formula & space group & system & method & remark & result \\
\hline
(101) orthorhombic SrV$_{10}$O$_{15}$ surface & Cmce, #64 & - & r2SCAN+U & with the H2O split & adsorption energy E$_{ads}$ of H$_{2}$O on a surface metal or metalloid cation -2.29 eV; adsorption energy difference (H$_{2}$O minus NH$_{3}$) at a metal or metalloid cation site -0.77 eV \\
Ti2VO5 & C2/c & (10-1) surface & r2SCAN+U & with the H2O split & adsorption energy E$_{ads}$ of H$_{2}$O on a surface metal or metalloid cation -2.27 eV \\
Ni2V4O9 & Cc & (010) surface & r2SCAN+U & - & adsorption energy E$_{ads}$ of H$_{2}$O on a surface metal or metalloid cation -1.46 eV; adsorption energy E$_{ads}$ of NH$_{3}$ on a surface metal or metalloid cation -1.52 eV; adsorption energy difference (H$_{2}$O minus NH$_{3}$) at a metal or metalloid cation site 0.06 eV \\
(11-20) rhombohedral strontium orthoborate surface & R-3c, #167 & on: cation & r2SCAN & with the H2O split & adsorption energy E$_{ads}$ of H$_{2}$O on a surface metal or metalloid cation -1.45 eV; adsorption energy difference (CO minus H$_{2}$O) at a metal or metalloid cation site 1.05 eV \\